Calculations on Ti3Mn4P4 in Immm with r²SCAN yield an energy of formation of -0.89 eV per atom. Calculations on CaCdUF8 in I-4m2 with r2SCAN+U yield an energy of formation of -3.62 eV per atom. Calculations on monoclinic potassium ytterbium tungstate with r²SCAN yield an energy of formation of -2.67 eV per atom. Calculations on KAgSeO4 in P31c with r²SCAN yield an energy of formation of -1.01 eV per atom.